At the r2SCAN+rVV10 level, the band of the antisymmetric N-H stretch of weakly hydrogen-bonded NH2 bonded to Si (3 modes per cell) at the reacting site before the step N-H* + SiPh(OMe)3 → N-SiPh(OMe)2* + MeOH on β-Si<sub>3</sub>N<sub>4</sub>(0001) with 6.0 NH<sub>2</sub>/nm² and 6.0 NH/nm² (1.5 nm² supercell) (remark: such values missed their lab check in r2SCAN+rVV10) shows a mean harmonic wavenumber weighted by IR intensity of 3600 1/cm and a harmonic frequency of the deuterated isotopologue (D replacing H) of 2654 1/cm.

At the r2SCAN ΔSCF on r2SCAN+rVV10 geometries level, a C atom (bonded to 3 H and N; one of 2 alike) of intact adsorbed SiMe3(NMe2) on uncovered (110) face of tantalum (0.81 nm⁻² coverage) (remark: not checked against measurements) shows a core-level C 1s binding-energy shift (relative to C bonded to 3 H and N in gaseous SiMe3(NMe2), after adding the adsorbate-free surface's work function) of -0.42 eV, an initial-state contribution to ΔE<sub>B</sub>(C 1s), referred to the vacuum level by adding the adsorbate-free slab's work function, relative to the C site with one N and 3 H neighbors in (CH3)3SiN(CH3)2(g) of 2.00 eV and a C 1s final-state shift relative to C bonded to 3 H and N in gas-phase DMATMS (vacuum-referenced by adding the adsorbate-free surface's work function) of -2.42 eV.

At the TASK level, V_C near the polar-face nitrided SiO<sub>2</sub>–4H-SiC interface (0.8 Å into the 4H-SiC from interface 2, the C face, (000-1), of 4H-SiC against nitrided SiO2, at a site bonded to 1 O + 3 Si) (remark: one site in one model; one charge is only metastable; the same calculation in HSE06 missed its lab check) shows a Fermi level above the 4H-SiC VBM at which charge states 0 and -1 have equal formation energy of 3.27 eV and a Fermi level above the 4H-SiC VBM at which charge states -1 and -2 have equal formation energy of 3.14 eV.

At the r2SCAN meta-GGA level, the recoil ejection of H from the surface of Si(111) surface with every top-layer atom capped by a single H (highest-lying H (1 H-Si bond to the surface) kicked 50° from the outward normal at a random open azimuth, 1.15 nm² in-plane cell, 0 K) (remark: on a coarse k-mesh that may miss the band edges) shows a calculated slab band gap before the recoil of 1.46 eV.

According to r2SCAN+rVV10, a freestanding Hf<sub>0.5</sub>Zr<sub>0.5</sub>O<sub>2</sub> membrane with (001) faces and 6 cation layers, derived from the monoclinic P21/c polymorph (Hf and Zr in alternate planes, 2×1 cell, bare, doped with 1 Ta for Hf and 1 N for O per 53 Å² cell, dopants in the second cation layer at the face with the lower vacuum level before doping) (remark: not checked against measurements) has a mean Ta ECoN of 5.6, an average bond length around tantalum of 2.026 angstrom, an average net Bader charge per Ta atom of 2.87 e, a mean cation coordination number of N of 4, an average bond length around nitrogen of 2.170 angstrom and an average net Bader charge per N atom of -1.64 e.

At the r2SCAN-D4/SMD//B3LYP-D4 level, the Si(OH)<sub>3</sub>-OB(OH)<sub>2</sub> + H<sub>2</sub>F<sub>3</sub>⁻ reaction in water (Si–O cleavage, borosilicate glass cluster model) (3 added explicit waters, c(etchant) = 1 mol/L, along the associative path) (remark: this method missed its lab check; the change with temperature is unreliable) shows a log10 of the reaction rate per bond in 1/s from the Eyring equation at 80 °C with 1 M etchant of 6.6.

According to HISS, titanium on the silicon site next to hydrogen in an interstitial position (Ti<sub>Si</sub>–H<sub>i</sub>) in 4H-SiC in P6<sub>3</sub>mc (at the k site of Si, total magnetic moment 0 μ_B for q = +1 and 1 μ_B for q = 0) (remark: one charge is never the lowest (negative U); such values missed their lab check) has a structural relaxation energy of the q = +1 state from the atomic positions of the q = 0 state of 0.73 eV and a structural relaxation energy of the q = 0 state from the atomic positions of the q = +1 state of 0.69 eV.

According to PBEsol on HSE06 geometries, Si on Al's site next to Zr on Al's site in wurtzite AlN in P63mc (charge 0, spin 1, about C1 symmetry, nucleus: N with 1 Si at 1.71 Å, 2 Al at 1.86 to 1.92 Å and 1 Zr at 2.18 Å, 2.18 Å from the atom with the most spin) has an isotropic part of the nitrogen-14 hyperfine tensor of 2.36 MHz, a dipolar hyperfine coupling T of ¹⁴N (A∥ = A<sub>iso</sub> + 2T) of 0.98 MHz and a spin-up minus spin-down electron count in the atom's Voronoi cell of 0.092 electrons.